First-principles data

DFT (LDA) predicts that a bilayer of α-In2Se3-type Al2Te3 (fourfold side up) on α-In2Se3-type Al2Te3 (fourfold side down) in AbBcA AbCcA stacking (sites lettered from the bottom, anions in capitals) (remark: not checked against measurements) has an energy relative to AbBcA BcAaB stacking of 94.12 meV per unit cell and an interlayer spacing between the facing atomic planes of 4.111 Å.